formula  case  method  remark  thermochemical threshold energy at 0 K [eV]
gas-phase dissociative electron attachment e⁻ + SiPh(OMe) → SiPh⁻ + OCH3  -  CCSD(T)//ωB97X-D3(BJ)  not checked against measurements  3.50
dissociative electron attachment to gas-phase SiBrI₃ yielding Br⁻ and SiI₃  -  PBE0-D3(BJ)//ωB97X-D3(BJ)  not checked against measurements  0.24
gas-phase dissociative electron attachment e⁻ + SnCl4(PMe3) → SnCl4⁻ + PMe3  -  B2GP-PLYP-D3(BJ)//ωB97X-D3(BJ)  not checked against measurements  -1.45
GaH₂ + I⁺ + 2e⁻ channel in the electron ionization of gas-phase GaH₂I  -  CCSD(T)//ωB97X-D3(BJ)  not checked against measurements  13.51
reaction BF₃(NH₃)(g) + e⁻ → BF₃(g) + NH₃⁺(g) + 2e⁻  -  PBE0-D3(BJ)//ωB97X-D3(BJ)  not checked against measurements  10.89
gas-phase dissociative electron attachment e⁻ + BCl3(NCMe) → BCl3⁻ + MeCN  NCMe: acetonitrile  ωB97M-V//ωB97X-D3(BJ)  not checked against measurements  -0.10
the gas-phase dissociative electron attachment e⁻ + Co(CO)2(NO)(N2) → Co(CO)2(NO)⁻ + N2  -  B2GP-PLYP-D3(BJ)//ωB97X-D3(BJ)  not checked against measurements  -0.99
gas-phase dissociative ionization e⁻ + AsH2(NHtBu) → AsH(NHtBu) + H⁺ + 2 e⁻  -  PBE0-D3(BJ)//ωB97X-D3(BJ)  not checked against measurements  16.37
gas-phase electron–CClBr collision process yielding the CCl⁺ fragment ion, a neutral Br atom and 2 free electrons  -  B2GP-PLYP-D3(BJ)//ωB97X-D3(BJ)  this method's mean absolute error is over its lab check's limit  11.43
NbBr + O⁺ + 2e⁻ channel in the electron ionization of gas-phase NbOBr  -  r²SCAN-D4//ωB97X-D3(BJ)  not checked against measurements  21.22
gas-phase ion-pair formation e⁻ + InCl2(OtBu) → InCl2⁻ + OtBu⁺ (rearranged) + e⁻  -  B2GP-PLYP-D3(BJ)//ωB97X-D3(BJ)  not checked against measurements  5.58
gas-phase dissociative ionization e⁻ + C6F12O → i-C3F7 + CF3CF2CO⁺ + 2 e⁻  parent molecule: perfluoro(2-methyl-3-pentanone)  PBE0-D3(BJ)//ωB97X-D3(BJ)  -  11.67
the gas-phase dissociative ionization e⁻ + MoCl → Mo⁺ + Cl + 2 e⁻  -  PBE0-D3(BJ)//ωB97X-D3(BJ)  not checked against measurements  10.94
gas-phase ion-pair formation e⁻ + AlHMeCl → AlHMe⁺ + Cl⁻ + e⁻  -  B2GP-PLYP-D3(BJ)//ωB97X-D3(BJ)  not checked against measurements  8.20
gas-phase electron–CF₃OCHF₂ collision process yielding the CHF₂OCF₂⁺ fragment ion, a neutral F atom and 2 free electrons  parent molecule: difluoromethyl trifluoromethyl ether  ωB97M-V//ωB97X-D3(BJ)  -  13.17
the gas-phase dissociative electron attachment e⁻ + B(tBu)Cl2 → BCl2 + tBu⁻  -  ωB97M-V//ωB97X-D3(BJ)  not checked against measurements  4.33
the gas-phase dissociative electron attachment e⁻ + InCl2I → InCl2⁻ + I  -  CCSD(T)//ωB97X-D3(BJ)  not checked against measurements  -0.75
reaction Si(NCO)₂(g) + e⁻ → Si(NCO)⁺(g) + NCO⁻(g) + e⁻  -  PBE0-D3(BJ)//ωB97X-D3(BJ)  not checked against measurements  8.31
gas-phase dissociative ionization e⁻ + SiCl3(Me-amd) → SiCl3⁺ + Me-amd + 2 e⁻  Me-amd: N,N'-dimethylacetamidinato  B2GP-PLYP-D3(BJ)//ωB97X-D3(BJ)  not checked against measurements  12.28
dissociative electron attachment to gas-phase In(SH)₃ forming SH⁻ and In(SH)₂  -  CCSD(T)//ωB97X-D3(BJ)  not checked against measurements  0.82
the gas-phase dissociative electron attachment e⁻ + InH(OEt) → In(OEt)⁻ + H  -  ωB97M-V//ωB97X-D3(BJ)  not checked against measurements  0.76
Si(CF₃)Cl + Cl⁺ + 2e⁻ channel in the electron ionization of gas-phase Si(CF₃)Cl₂  -  B2GP-PLYP-D3(BJ)//ωB97X-D3(BJ)  not checked against measurements  16.12
gas-phase dissociative ionization e⁻ + AlH2(OiPr) → AlH(OiPr)⁺ + H + 2 e⁻  -  B2GP-PLYP-D3(BJ)//ωB97X-D3(BJ)  not checked against measurements  10.13
NbO + Cl⁺ + 2e⁻ channel in the electron ionization of gas-phase NbOCl  -  CCSD(T)//ωB97X-D3(BJ)  not checked against measurements; some of this molecule's thresholds have a large triples correction  17.34
gas-phase dissociative ionization e⁻ + C5Me5H → C5Me5 + H⁺ + 2 e⁻  parent molecule: pentamethylcyclopentadiene  B2GP-PLYP-D3(BJ)//ωB97X-D3(BJ)  this method's mean absolute error is over its lab check's limit  16.85
gas-phase ion-pair formation e⁻ + SeH(NEtMe) → SeH⁻ + NEtMe⁺ (rearranged) + e⁻  -  CCSD(T)//ωB97X-D3(BJ)  not checked against measurements  5.13
gas-phase dissociative electron attachment e⁻ + Ir(acac)2 → Ir(acac) + acac⁻  acac: acetylacetonato  ωB97M-V//ωB97X-D3(BJ)  not checked against measurements  2.33
gas-phase ion-pair formation e⁻ + Ru(CO)(NH3) → Ru(NH3)⁻ (as loosely held pieces) + CO⁺ + e⁻  -  r²SCAN-D4//ωB97X-D3(BJ)  not checked against measurements  16.41
the gas-phase dissociative electron attachment e⁻ + InH2(NEt2) → InH(NEt2)⁻ + H  -  ωB97M-V//ωB97X-D3(BJ)  not checked against measurements  1.41
gas-phase electron–MoO₃ collision process yielding the MoO₂⁺ fragment ion, a neutral O atom and 2 free electrons  -  ωB97M-V//ωB97X-D3(BJ)  not checked against measurements  14.33
CI + I⁺ + 2e⁻ channel in the electron ionization of gas-phase CI₂  -  ωB97M-V//ωB97X-D3(BJ)  -  12.32
the gas-phase dissociative electron attachment e⁻ + MgH(iPr) → Mg(iPr) + H⁻  -  ωB97M-V//ωB97X-D3(BJ)  not checked against measurements  2.19